Relaxed structures from a DFT study of interstitial O near the interface of orthorhombic Hf0.5Zr0.5O2(100) on amorphous SiO2

They can include metastable forms and reference structures, such as a clean host or a free molecule. Learned potentials proposed many of the starting structures, and made any amorphous part.

A periodic cell (Hf25O175Si37Zr25, charge -2), relaxed in r2SCAN:
262
Lattice="11.3069 0 0 0.0483 11.343 0 0 0 25.8547" pbc="T T T"
O 9.672 7.994 0.015
O 11.18 10.261 0.026
O 6.718 1.06 0.127
O 9.296 1.862 0.243
O 2.866 6.008 0.177
O 4.926 7.645 0.242
O 0.331 6.784 0.321
O 7.247 8.839 0.256
O 4.881 4.131 0.372
O 2.433 10.924 0.374
Zr 9.094 4.12 0.936
Zr 2.401 1.842 0.964
Hf 1.08 4.975 0.961
Hf 3.545 9.322 1.111
Zr 11.283 8.608 1.207
Hf 5.893 2.78 1.337
Zr 4.634 5.831 1.319
Zr 6.824 10.702 1.278
Hf 10.447 0.61 1.434
Hf 8.217 7.401 1.412
O 8.787 10.734 1.721
O 4.24 1.597 1.76
O 10.898 3.674 1.801
O 6.587 6.198 1.846
O 1.849 8.441 1.88
O 0.926 1.086 2.446
O 7.669 3.321 2.399
O 2.005 3.416 2.416
O 5.312 10.078 2.405
O 8.884 5.609 2.569
O 9.901 7.925 2.57
O 6.468 1.024 2.713
O 3.179 5.584 2.665
O 4.141 7.916 2.674
O 11.018 10.239 2.683
O 0.678 6.113 2.924
O 5.267 4.043 2.968
O 7.473 8.668 2.964
O 3.001 10.713 2.999
O 9.763 1.621 3.081
Zr 4.596 0.512 3.631
Zr 0.24 2.856 3.619
Zr 2.407 7.328 3.649
Zr 7.049 5.122 3.657
Zr 9.259 9.693 3.747
Hf 7.928 1.816 4.014
Hf 3.409 4.082 4.026
Hf 10.29 6.301 4.03
Hf 5.641 8.587 3.984
Hf 1.248 10.879 3.987
O 3.467 1.989 4.418
O 10.303 4.237 4.488
O 5.801 6.523 4.451
O 1.228 8.794 4.492
O 8.066 11.101 4.497
O 0.485 1.282 5.006
O 7.268 3.558 5.04
O 5.041 10.336 5.024
O 2.732 5.816 5.127
O 9.551 8.095 5.072
O 1.651 3.563 5.201
O 8.455 5.832 5.218
O 6.15 1.296 5.285
O 3.93 8.077 5.274
O 10.711 10.377 5.268
O 9.144 2.014 5.724
O 4.661 4.253 5.694
O 0.17 6.525 5.708
O 6.945 8.802 5.669
O 2.461 11.079 5.694
Zr 2.274 1.812 6.292
Zr 9.085 4.085 6.314
Zr 4.551 6.346 6.314
Zr 0.053 8.64 6.312
Zr 6.826 10.895 6.303
Hf 10.339 0.632 6.619
Hf 8.115 7.436 6.634
Hf 3.613 9.679 6.642
Hf 5.833 2.873 6.658
Hf 1.345 5.137 6.673
O 4.112 1.729 7.142
O 10.928 3.977 7.133
O 6.414 6.236 7.099
O 1.902 8.539 7.129
O 8.67 10.796 7.13
O 0.803 1.139 7.573
O 5.379 10.217 7.644
O 7.604 3.428 7.702
O 3.123 5.661 7.697
O 9.892 7.955 7.671
O 6.481 1.156 7.904
O 1.983 3.396 7.888
O 8.765 5.694 7.854
O 4.236 7.971 7.883
O 11.03 10.237 7.853
O 0.727 6.253 8.347
O 7.497 8.544 8.337
O 9.732 1.722 8.357
O 5.219 3.958 8.392
O 3.02 10.818 8.365
Zr 6.924 5.216 8.933
Zr 2.469 7.427 8.94
Zr 9.221 9.776 8.937
Zr 4.706 0.659 8.967
Zr 0.166 2.878 8.954
Hf 10.204 6.423 9.246
Hf 1.194 10.863 9.23
Hf 7.907 1.891 9.321
Hf 5.679 8.68 9.293
Hf 3.398 4.053 9.357
O 5.655 6.584 9.679
O 1.162 8.775 9.672
O 10.256 4.349 9.801
O 8.065 11.202 9.828
O 3.51 2.008 9.93
O 0.704 1.28 10.083
O 5.095 10.443 10.226
O 2.724 5.827 10.268
O 9.576 8.181 10.273
O 7.274 3.689 10.4
O 8.388 5.98 10.427
O 10.66 10.48 10.437
O 1.536 3.598 10.517
O 6.12 1.456 10.577
O 3.851 8.205 10.584
O 9.153 2.133 10.961
O 6.904 8.857 10.963
O 4.63 4.285 11.064
O 11.311 6.516 11.051
O 2.257 10.861 11.153
Zr 9.017 4.242 11.49
Zr 4.425 6.406 11.489
Zr 0.093 8.712 11.479
Zr 2.171 1.701 11.591
Zr 6.666 10.923 11.611
Hf 8.219 7.569 11.884
Hf 9.882 0.465 11.98
Hf 1.188 5.15 11.969
Hf 5.906 3.037 12.118
O 6.371 6.349 12.182
Hf 3.303 9.558 12.335
O 1.773 8.311 12.352
O 10.807 3.901 12.548
O 8.396 10.725 12.463
O 0.438 1.444 12.619
O 2.927 5.928 12.834
O 3.573 1.026 12.933
O 9.909 8.149 12.938
O 2.185 3.38 12.985
O 8.788 5.803 13
O 10.983 10.316 13.046
O 6.176 1.222 13.098
O 5.165 10.365 13.103
O 7.463 3.816 13.206
O 4.617 7.72 13.248
O 9.513 1.77 13.537
Si 10.904 2.55 13.478
Si 6.099 7.196 13.609
O 7.296 8.233 13.594
O 4.708 3.458 13.658
Si 4.862 0.508 13.768
O 0.754 5.83 13.861
Si 7.831 5.135 14.148
Si 10.339 9.242 14.073
O 2.7 9.879 14.243
Si 3.208 3.526 14.255
Si 2.245 6.125 14.361
O 6.506 5.981 14.654
O 0.21 2.795 14.933
O 0.292 8.713 14.924
O 2.946 4.882 15.122
Si 1.875 8.93 15.236
O 9.189 9.579 15.164
O 2.512 7.434 15.259
O 4.839 0.691 15.398
O 2.936 2.376 15.393
O 8.733 4.969 15.493
O 0.436 0.316 16.025
Si 11.271 1.85 16.206
Si 4.149 1.871 16.31
O 9.678 1.76 16.535
O 9.552 7.339 16.499
O 5.134 3.158 16.553
Si 9.447 5.743 16.734
Si 9.23 8.929 16.652
O 1.788 9.541 16.769
O 10.841 4.987 17.083
Si 0.554 10.506 17.176
O 0.691 2.64 17.425
O 7.571 3.059 17.378
O 7.797 9.123 17.443
O 10.444 9.705 17.425
O 3.687 1.44 17.828
Si 8.828 2.18 17.828
Si 6.099 3.55 17.778
O 8.667 5.556 18.131
Si 11.161 3.807 18.162
O 6.135 5.124 18.204
O 0.766 0.006 18.544
O 8.279 0.861 18.579
O 9.816 3.083 18.759
Si 7.095 8.904 18.906
Si 7.379 5.799 19.032
O 5.61 2.692 19.065
O 5.479 9.04 19.189
Si 4.251 1.847 19.307
O 7.342 7.374 19.329
O 0.717 4.359 19.383
O 1.339 6.92 19.724
O 7.788 9.975 19.905
Si 8.481 0.064 19.962
Si 0.318 10.948 20.021
O 4.635 0.505 20.104
O 0.582 9.374 20.096
O 10.073 11.193 20.265
O 3.322 2.685 20.368
Si 1.207 5.46 20.412
O 7.522 5.077 20.467
O 3.113 8.77 20.456
Si 1.586 8.255 20.609
Si 4.722 8.805 20.625
O 2.668 5.117 20.976
O 1.032 0.454 21.144
O 7.925 0.975 21.155
O 5.118 4.367 21.202
Si 3.607 3.905 21.434
O 5.204 7.449 21.37
Si 4.686 0.172 21.693
Si 6.61 4.637 21.721
O 0.202 5.553 21.682
O 5.131 9.958 21.694
O 1.101 7.962 22.133
O 7.247 3.287 22.311
O 3.279 0.391 22.396
Si 7.235 1.685 22.398
O 5.731 1.109 22.492
Si 1.711 0.657 22.579
O 6.506 5.784 22.861
Si 0.467 6.644 22.859
Si 5.46 7.025 22.918
O 3.421 3.649 23.029
O 1.42 2.144 23.146
O 8.076 1.361 23.748
O 4.082 6.671 23.664
O 10.404 6.8 23.691
O 1.222 10.927 23.675
O 6.153 8.231 23.765
O 1.62 6.208 23.88
Si 2.531 2.854 24.141
Si 2.827 6.953 24.693
O 3.315 1.728 24.968
O 2.656 8.484 25.166
Si 7.918 1.889 25.253
Si 10.182 6.452 25.281
Si 5.856 8.679 25.276
Si 1.129 11.099 25.267
O 1.875 3.593 25.478
O 10.677 4.805 25.511
O 7.436 3.397 25.598
O 5.186 10.107 25.644
O 0.579 1.228 25.771
O 8.629 5.904 25.807

A periodic cell (Hf25O175Si37Zr25), relaxed in r2SCAN:
262
Lattice="11.3069 0 0 0.0483 11.343 0 0 0 25.8547" pbc="T T T"
O 9.662 7.998 0.006
O 11.171 10.274 0.03
O 6.705 1.069 0.143
O 2.852 6.013 0.175
O 4.918 7.65 0.229
O 9.283 1.884 0.288
O 0.315 6.782 0.325
O 7.238 8.841 0.253
O 4.853 4.122 0.392
O 2.427 10.927 0.384
Zr 9.087 4.126 0.941
Hf 1.067 4.972 0.94
Zr 2.398 1.848 0.953
Hf 3.533 9.302 1.068
Zr 11.272 8.612 1.192
Hf 5.887 2.782 1.347
Zr 4.621 5.839 1.304
Zr 6.81 10.7 1.268
Hf 10.443 0.611 1.436
Hf 8.208 7.404 1.4
O 8.777 10.737 1.729
O 4.227 1.6 1.777
O 10.89 3.688 1.823
O 6.575 6.197 1.851
O 1.838 8.449 1.884
O 7.662 3.326 2.417
O 1.999 3.421 2.431
O 5.298 10.094 2.407
O 0.914 1.094 2.468
O 8.874 5.612 2.582
O 9.889 7.93 2.562
O 6.465 1.03 2.719
O 3.182 5.595 2.674
O 4.139 7.92 2.658
O 11.013 10.24 2.688
O 0.676 6.123 2.942
O 5.258 4.036 2.995
O 7.46 8.672 2.967
O 2.987 10.723 3.044
O 9.762 1.619 3.109
Zr 4.581 0.524 3.622
Zr 0.236 2.856 3.618
Zr 7.035 5.121 3.647
Zr 2.399 7.337 3.629
Zr 9.245 9.698 3.726
Hf 7.92 1.817 4.006
Hf 3.39 4.088 4.021
Hf 10.282 6.305 4.018
Hf 5.623 8.597 3.963
Hf 1.232 10.887 3.991
O 3.447 1.991 4.45
O 10.299 4.233 4.515
O 5.798 6.535 4.467
O 1.205 8.794 4.499
O 8.044 11.1 4.499
O 7.263 3.555 5.045
O 5.029 10.341 5.038
O 0.469 1.291 5.052
O 2.717 5.826 5.138
O 9.541 8.096 5.061
O 1.642 3.567 5.235
O 8.447 5.824 5.225
O 6.124 1.301 5.279
O 3.914 8.089 5.257
O 10.689 10.391 5.276
O 4.641 4.268 5.706
O 0.142 6.516 5.732
O 6.926 8.803 5.678
O 2.425 11.082 5.737
O 9.123 2.006 5.772
Zr 2.264 1.811 6.3
Zr 9.085 4.082 6.297
Zr 4.554 6.36 6.29
Zr 0.043 8.635 6.285
Zr 6.816 10.894 6.27
Hf 10.339 0.629 6.624
Hf 5.806 2.887 6.621
Hf 8.089 7.418 6.599
Hf 3.611 9.68 6.625
Hf 1.337 5.144 6.673
O 6.414 6.196 7.112
O 1.904 8.52 7.116
O 8.666 10.816 7.113
O 4.085 1.75 7.168
O 10.912 3.972 7.187
O 0.789 1.151 7.661
O 7.578 3.434 7.689
O 3.132 5.655 7.71
O 9.869 7.941 7.651
O 5.371 10.235 7.675
O 11.012 10.23 7.848
O 6.445 1.166 7.855
O 1.955 3.417 7.944
O 8.76 5.673 7.879
O 4.262 7.976 7.859
O 7.491 8.517 8.318
O 5.237 3.939 8.426
O 0.73 6.257 8.373
O 3.002 10.796 8.389
O 9.712 1.749 8.478
Zr 6.937 5.209 8.944
Zr 2.49 7.448 8.891
Zr 9.161 9.73 8.886
Zr 4.701 0.631 8.978
Zr 0.156 2.908 8.993
Hf 7.807 1.888 9.191
Hf 10.185 6.427 9.209
Hf 1.161 10.883 9.189
Hf 3.409 4.058 9.335
Hf 5.684 8.737 9.296
O 1.188 8.807 9.638
O 5.698 6.612 9.673
O 7.888 11.12 9.667
O 3.425 1.974 9.905
O 10.274 4.327 9.894
O 0.517 1.26 10.236
O 9.619 8.176 10.247
O 2.741 5.842 10.276
O 5.081 10.466 10.316
O 7.462 3.644 10.449
O 10.654 10.423 10.411
O 6.019 1.53 10.504
O 8.398 6.035 10.463
O 3.888 8.213 10.514
O 1.613 3.58 10.657
O 6.959 8.921 10.941
O 4.706 4.311 11.022
O 11.316 6.539 11.043
O 8.561 1.415 11.112
O 2.232 10.886 11.142
Zr 4.494 6.436 11.438
Zr 2.223 1.597 11.541
Zr 0.181 8.654 11.456
Zr 9.072 4.427 11.632
Zr 6.869 11.012 11.589
Hf 10.203 0.348 11.899
Hf 1.296 5.307 11.895
Hf 8.252 7.676 11.889
O 9.32 2.309 11.973
Hf 5.951 3.07 12.071
O 6.413 6.434 12.183
O 1.897 8.243 12.25
Hf 3.441 9.561 12.265
O 8.619 10.646 12.441
O 10.943 4.045 12.587
O 0.454 1.485 12.791
O 3.628 1.067 12.893
O 3.096 5.829 12.861
O 9.988 8.157 12.924
O 6.258 1.28 13.078
O 8.791 5.909 13.089
O 4.637 7.83 13.146
O 11.14 10.287 13.062
O 5.258 10.424 13.062
O 7.431 3.929 13.242
O 1.981 3.366 13.293
Si 0.378 2.932 13.491
O 4.631 3.447 13.585
Si 6.108 7.311 13.585
O 7.312 8.336 13.59
Si 4.935 0.546 13.731
O 0.894 5.915 13.823
Si 10.433 9.212 14.083
O 2.749 9.9 14.125
Si 7.774 5.239 14.204
Si 3.263 3.558 14.396
Si 2.383 6.164 14.355
O 6.445 6.104 14.659
O 11.123 2.758 14.948
O 0.402 8.659 14.89
O 3 4.927 15.208
O 2.684 7.491 15.202
Si 1.978 8.957 15.173
O 9.296 9.576 15.173
O 4.876 0.731 15.357
O 2.934 2.371 15.458
O 8.646 5.029 15.546
O 0.416 0.303 15.991
Si 11.122 1.777 16.233
Si 4.182 1.849 16.342
O 5.11 3.186 16.538
O 9.585 7.345 16.511
O 9.559 1.578 16.605
Si 9.299 8.938 16.68
O 1.904 9.598 16.682
Si 9.43 5.76 16.774
O 10.81 4.957 17.055
Si 0.645 10.5 17.154
O 7.542 3.087 17.323
O 0.593 2.604 17.384
O 10.558 9.674 17.416
O 7.876 9.156 17.477
O 3.747 1.391 17.843
Si 6.085 3.598 17.763
Si 8.724 2.155 17.861
Si 11.101 3.786 18.154
O 6.146 5.17 18.176
O 8.69 5.57 18.184
O 0.96 11.313 18.521
O 8.071 0.921 18.661
O 9.755 3.059 18.737
Si 7.125 8.92 18.929
O 5.602 2.75 19.051
Si 7.376 5.815 19.055
O 5.503 9.055 19.188
Si 4.288 1.848 19.325
O 7.358 7.388 19.344
O 0.668 4.332 19.365
O 1.286 6.904 19.701
Si 8.47 0.076 19.976
O 7.815 9.969 19.951
Si 0.346 10.952 19.973
O 10.098 11.275 20.031
O 4.725 0.531 20.128
O 0.553 9.372 20.108
O 3.316 2.665 20.358
Si 1.168 5.442 20.39
O 3.097 8.733 20.395
O 7.492 5.066 20.473
Si 1.564 8.238 20.585
Si 4.705 8.789 20.602
O 2.636 5.096 20.936
O 0.994 0.445 21.147
O 5.09 4.363 21.2
O 8.028 0.923 21.256
Si 3.58 3.898 21.418
O 5.191 7.434 21.352
Si 4.698 0.159 21.709
Si 6.582 4.615 21.726
O 0.181 5.532 21.675
O 5.07 9.931 21.696
O 1.108 7.935 22.116
O 7.213 3.256 22.302
O 3.274 0.429 22.365
Si 7.256 1.658 22.433
O 5.77 1.038 22.538
Si 1.701 0.657 22.566
Si 0.454 6.627 22.843
O 6.479 5.765 22.865
Si 5.447 7.017 22.901
O 3.389 3.653 23.017
O 1.396 2.136 23.15
O 4.065 6.68 23.655
O 10.396 6.794 23.685
O 1.238 10.925 23.678
O 8.101 1.381 23.79
O 6.149 8.221 23.751
O 1.598 6.193 23.883
Si 2.51 2.854 24.128
Si 2.809 6.945 24.677
O 3.301 1.735 24.968
O 2.635 8.477 25.166
Si 7.911 1.902 25.282
Si 10.171 6.453 25.271
Si 5.855 8.677 25.256
Si 1.126 11.105 25.265
O 1.86 3.593 25.477
O 10.664 4.801 25.514
O 7.418 3.407 25.628
O 5.183 10.105 25.634
O 0.573 1.231 25.785
O 8.621 5.907 25.813

A periodic cell (Hf25O175Si37Zr25), relaxed in r2SCAN:
262
Lattice="11.3069 0 0 0.0483 11.343 0 0 0 25.8547" pbc="T T T"
O 11.172 10.275 0.012
O 6.716 1.08 0.157
O 2.861 6.009 0.151
O 4.929 7.659 0.216
O 7.253 8.842 0.24
O 9.295 1.903 0.305
O 0.335 6.779 0.291
O 2.431 10.919 0.349
O 4.858 4.118 0.394
Zr 2.409 1.845 0.941
Zr 9.105 4.129 0.95
Hf 1.082 4.976 0.938
Hf 3.542 9.301 1.04
Zr 11.288 8.607 1.161
Zr 4.631 5.846 1.283
Zr 6.824 10.698 1.255
Hf 10.459 0.612 1.424
Hf 5.896 2.788 1.357
Hf 8.223 7.399 1.378
O 8.789 10.738 1.72
O 4.244 1.596 1.76
O 10.912 3.692 1.818
O 6.586 6.199 1.839
O 1.852 8.446 1.862
O 0.933 1.089 2.435
O 7.678 3.325 2.43
O 2.02 3.414 2.436
O 5.315 10.082 2.385
O 9.908 7.926 2.534
O 8.884 5.618 2.573
O 4.151 7.918 2.643
O 6.476 1.022 2.736
O 3.199 5.587 2.655
O 11.031 10.233 2.666
O 0.694 6.129 2.915
O 5.28 4.035 2.999
O 7.48 8.671 2.952
O 3.01 10.724 2.991
O 9.781 1.62 3.096
Zr 4.592 0.51 3.6
Zr 0.252 2.859 3.611
Zr 7.049 5.128 3.642
Zr 2.416 7.33 3.61
Zr 9.261 9.689 3.702
Hf 5.642 8.59 3.945
Hf 7.942 1.826 4.009
Hf 3.421 4.09 4.017
Hf 10.303 6.307 4.003
Hf 1.261 10.881 3.952
O 3.492 1.997 4.433
O 10.313 4.251 4.491
O 5.809 6.534 4.455
O 1.249 8.797 4.482
O 8.107 11.112 4.512
O 0.505 1.272 4.991
O 9.565 8.092 5.045
O 5.069 10.345 5.009
O 7.287 3.575 5.063
O 2.745 5.82 5.122
O 1.673 3.559 5.234
O 8.458 5.848 5.219
O 10.722 10.36 5.243
O 6.188 1.312 5.327
O 3.941 8.088 5.251
O 9.169 2.038 5.736
O 4.677 4.257 5.717
O 0.19 6.527 5.697
O 6.952 8.816 5.657
O 2.492 11.092 5.678
Zr 2.336 1.805 6.26
Zr 9.078 4.115 6.284
Zr 4.566 6.355 6.292
Zr 0.09 8.623 6.269
Zr 6.842 10.901 6.273
Hf 10.337 0.593 6.529
Hf 8.11 7.452 6.597
Hf 3.655 9.687 6.598
Hf 5.865 2.899 6.672
Hf 1.372 5.148 6.676
O 10.935 4 7.12
O 6.428 6.238 7.106
O 1.936 8.584 7.113
O 8.674 10.814 7.13
O 4.157 1.741 7.154
O 0.799 1.118 7.522
O 9.878 8.007 7.638
O 5.407 10.243 7.644
O 7.643 3.457 7.737
O 3.134 5.679 7.698
O 11.043 10.241 7.824
O 8.779 5.735 7.878
O 4.283 7.997 7.861
O 6.544 1.175 7.983
O 2.007 3.379 7.955
O 0.721 6.343 8.306
O 7.515 8.599 8.33
O 3.064 10.838 8.346
O 9.706 1.685 8.366
O 5.253 3.961 8.437
Zr 0.103 2.743 8.748
Zr 6.925 5.252 8.943
Zr 2.506 7.455 8.888
Zr 9.226 9.81 8.885
Zr 4.752 0.649 8.951
Hf 10.204 6.568 9.183
Hf 1.243 10.85 9.163
Hf 5.704 8.739 9.295
Hf 7.903 1.965 9.386
Hf 3.429 4.023 9.423
O 1.183 8.79 9.641
O 5.718 6.668 9.688
O 10.19 4.442 9.757
O 3.589 1.939 9.979
O 8.286 11.316 9.996
O 0.771 1.311 10.065
O 0.278 4.183 10.183
O 2.722 5.869 10.254
O 9.582 8.255 10.251
O 5.163 10.5 10.265
O 7.323 3.745 10.442
O 10.736 10.473 10.371
O 8.438 6.018 10.46
O 3.889 8.248 10.539
O 6.209 1.501 10.664
O 4.783 4.397 11.031
O 11.286 6.616 11.027
O 7.014 8.993 10.964
O 9.197 2.268 11.133
O 2.182 3.575 11.082
O 2.257 10.82 11.118
Zr 4.44 6.452 11.463
Zr 0.159 8.723 11.47
Zr 2.218 1.586 11.591
Zr 8.956 4.34 11.628
Hf 9.972 0.455 11.696
Zr 6.736 10.994 11.709
Hf 1.221 5.288 11.884
Hf 8.234 7.626 11.869
Hf 5.86 3.079 12.144
O 6.386 6.459 12.176
O 1.846 8.255 12.301
Hf 3.361 9.556 12.335
O 0.26 1.53 12.57
O 10.795 4.037 12.61
O 8.456 11.165 12.634
O 3.032 5.821 12.867
O 9.896 8.237 12.902
O 3.467 0.926 13.032
O 10.977 10.383 12.977
O 8.745 5.879 13.086
O 5.206 10.394 13.129
O 6.075 1.3 13.174
O 4.6 7.811 13.19
O 7.406 3.882 13.26
Si 0.195 2.87 13.468
O 1.782 3.254 13.512
O 4.443 3.399 13.569
Si 6.09 7.321 13.585
O 7.288 8.357 13.567
Si 4.816 0.498 13.837
O 0.815 5.898 13.804
Si 10.35 9.321 14.048
Si 7.752 5.226 14.214
O 2.71 9.886 14.202
Si 2.3 6.136 14.352
Si 3.121 3.505 14.476
O 6.427 6.099 14.647
O 10.796 2.553 14.843
O 0.319 8.738 14.835
O 2.911 4.912 15.234
O 2.562 7.46 15.217
Si 1.891 8.937 15.201
O 9.218 9.63 15.164
O 4.8 0.656 15.462
O 2.894 2.343 15.582
O 8.607 5 15.556
O 0.34 0.242 15.963
Si 10.986 1.691 16.196
Si 4.153 1.815 16.428
O 9.503 7.354 16.455
O 5.107 3.141 16.568
Si 9.219 8.947 16.65
O 9.48 1.434 16.714
O 1.805 9.539 16.725
Si 9.397 5.773 16.757
O 10.792 4.991 17.018
O 0.513 2.613 17.234
Si 0.558 10.472 17.157
O 7.537 3.078 17.359
O 10.469 9.653 17.426
O 7.796 9.152 17.453
Si 6.076 3.587 17.783
O 3.744 1.367 17.935
Si 8.695 2.137 17.931
Si 11.093 3.789 18.081
O 6.135 5.167 18.163
O 8.684 5.583 18.181
O 0.87 11.337 18.494
O 9.768 3.071 18.722
O 8.011 0.968 18.792
Si 7.086 8.909 18.921
Si 7.363 5.809 19.046
O 5.596 2.773 19.093
O 5.472 9.06 19.201
O 0.703 4.318 19.277
O 7.321 7.379 19.333
Si 4.31 1.844 19.394
O 1.274 6.896 19.666
O 7.809 9.93 19.943
Si 8.444 0.04 20.035
Si 0.323 10.955 19.967
O 0.568 9.379 20.072
O 10.073 11.253 20.077
O 4.798 0.546 20.197
Si 1.165 5.422 20.334
O 3.319 2.644 20.416
O 3.09 8.706 20.413
O 7.486 5.046 20.458
Si 1.55 8.224 20.561
Si 4.695 8.775 20.621
O 2.63 5.09 20.901
O 0.998 0.454 21.121
O 5.077 4.384 21.212
O 8 0.806 21.358
Si 3.57 3.911 21.432
O 5.205 7.418 21.351
O 0.181 5.499 21.627
Si 6.581 4.596 21.716
O 5.055 9.908 21.728
Si 4.707 0.14 21.766
O 1.064 7.919 22.081
O 7.191 3.215 22.265
O 3.263 0.413 22.371
Si 1.692 0.661 22.549
Si 7.238 1.626 22.48
O 5.757 1.003 22.641
Si 0.448 6.593 22.804
O 6.503 5.744 22.861
Si 5.469 6.997 22.897
O 3.375 3.686 23.031
O 1.397 2.143 23.134
O 4.085 6.665 23.648
O 10.395 6.747 23.657
O 6.175 8.201 23.743
O 1.212 10.929 23.653
O 8.121 1.407 23.819
O 1.609 6.184 23.838
Si 2.504 2.857 24.124
Si 2.812 6.935 24.648
O 3.3 1.733 24.951
O 2.643 8.467 25.138
Si 5.872 8.678 25.239
Si 1.123 11.107 25.241
Si 7.922 1.92 25.306
Si 10.183 6.439 25.251
O 1.863 3.587 25.479
O 10.675 4.793 25.514
O 7.422 3.421 25.648
O 5.2 10.107 25.608
O 0.577 1.232 25.765
O 8.632 5.9 25.802
O 9.676 7.988 25.831
